Simulation summary

compound, space group, system, theory, remark, result
theta-Al2O3, C2/m, "F on O's site next to Hf on Al's site, charge -1, spin 1/2, on the O site with 3 Al at a mean 1.83 Å and the Al site with 6 O at a mean 1.93 Å, about C1 symmetry", DD-PBE0 on HSE06 geometries, -, net spin on all the Al atoms 0.28 electrons; net spin on all the F atoms 0.05 electrons; net spin on all the Hf atoms 0.45 electrons; net spin on all the O atoms 0.22 electrons
near-interface Ga dangling bond with three N back-bonds at HfO2/GaN(0001), -, "0.7 Å into the GaN from interface 1, the Ga face, (0001), of GaN against HfO2, total charge 0, reaction: Ga• + H2O → Ga-OH + H", HSE06, "one path at one site in one model; the released atom ends up bonded, not free; a doubtful saddle; no saddle lies above both ends; more than one step, with one saddle converged; not checked against measurements", energy of the transition state relative to the neutral dangling bond alone and H2O in the gas 0.59 eV
anatase titania, I4_1/amd, "vanadium incorporated on the titanium sublattice, charge 0, spin 1/2, about Cs symmetry, nucleus: V with 6 O at 1.77 to 2.08 Å, part of the defect and with the most spin", HSE06, "transition-metal guests' couplings missed their lab check; the orbital term is left out, and may be large", isotropic ⁵¹V hyperfine coupling a -131 MHz; axial ⁵¹V hyperfine coupling b (A∥ = a + 2b) -112 MHz
hexagonal lanthanum(III) oxide, -, "nitrogen-germanium pair (NO–GeLa), charge +2, on the O site with 4 La at 2.37 to 2.45 Å, atom: Ge with 3 O at 1.79 to 1.81 Å and 1 N at 1.86 Å, part of the defect", HSE06 ΔSCF on r2SCAN geometries, such values missed their lab check, core-level Ge 2p binding-energy shift (relative to Ge on La's site at charge +1) -0.21 eV
S on C's site near the interface of SiO2 on 4H-SiC(11-20), -, 2.2 Å into the 4H-SiC from interface 1, HSE06, one site in one model; shallow levels aren't counted, stable charge with the Fermi level at the VBM of 4H-SiC 1 e; stable charge with the Fermi level at the CBM of 4H-SiC 0.00 e
one Pt atom adsorbed on 6% biaxially tensile-strained free-standing pristine monolayer 1H-MoS2, -, at its adsorption site, r2SCAN+rVV10, -, Bader charge of Pt 0.09 e; Hirshfeld moment of Pt 0.00 μB; net spin moment 0.0 μB; shortest Pt-S distance 2.32 Å; shortest Pt-Mo distance 2.63 Å
monoclinic gallia, -, "tin-lithium pair (SnGa–LiGa), lowest-energy configuration for each charge state", HSE06, the supercell may bias an open shell's anisotropy; not checked against measurements, lowest principal value of the elastic dipole (positive if it expands the crystal) (charge 0) 7.4 eV; middle principal value of the elastic dipole (positive if it expands the crystal) (charge 0) 10.3 eV; highest principal value of the elastic dipole (positive if it expands the crystal) (charge 0) 11.8 eV
interstitial Pt in amorphous Ti38B25N37, -, "initially placed in the largest voids and relaxed, averaged over sites", r2SCAN, a learned potential made the glass, Bader charge of Pt (at the easiest hop's saddle) -0.77 e; Bader volume of Pt (at the easiest hop's saddle) 21.4 Å³; magnetic moment of Pt (at the easiest hop's saddle) 0 μB; distance from Pt to its nearest atom (at the easiest hop's saddle) 2.08 Å
germanium-I, -, "substitutional chromium impurity (CrGe), at the measured lattice, charge 0, spin 1, about Td symmetry, nucleus: Ge with 4 Ge at 2.44 to 2.45 Å, 4.01 Å from the atom with the most spin, mean of 12 alike", DD-PBE0 on HSE06 geometries, may be spin-contaminated; the isotropic part lacks core polarization, isotropic ⁷³Ge hyperfine coupling a -3.22 MHz; axial ⁷³Ge hyperfine coupling b (A∥ = a + 2b) 0.29 MHz
wurtzite zinc(II) oxide, P6_3mc, "magnesium-lithium pair (MgZn–LiZn), charge 0, spin 1/2, about Cs symmetry, nucleus: O with 1 Li at 1.88 Å and 3 Zn at 1.94 to 1.95 Å, 3.41 Å from the atom with the most spin, mean of 2 alike", HSE06, -, isotropic ¹⁷O hyperfine coupling a -2.12 MHz; axial ¹⁷O hyperfine coupling b (A∥ = a + 2b) -3.16 MHz; quadrupole coupling eQVzz/h of ¹⁷O 2.74 MHz; field-gradient asymmetry η 0.18; net spin on the atom (in its Voronoi cell) 0.017 electrons; net p spin on the atom (in its PAW sphere) 0.016 electrons
reaction [Fe(H2O)6]³⁺ + C6H6NO6³⁻ = [Fe(C6H6NO6)(H2O)2] + 4 H2O in water, -, "ligand, in any protonation state: nitrilotriacetate", PBE0-D3(BJ)/SMD//B3LYP-D4 with 12 explicit outer waters, the same calculation in ωB97M-V/SMD missed its lab check; the method's mean absolute error on like measurements is 3.3 log units, log10 of the binding constant at 25 °C 27.3
an extra Al atom in amorphous GeS2, -, "charge +3, Fermi level at mid-gap, mean over cells' lowest sites", r2SCAN, not checked against measurements; a learned potential made the glass; charge or spin leaves the guest in some cells; the guest binds to a flaw of the glass in some cells, solution energy (against bulk Al) 0.61 eV; solution energy (against a free Al atom) -2.98 eV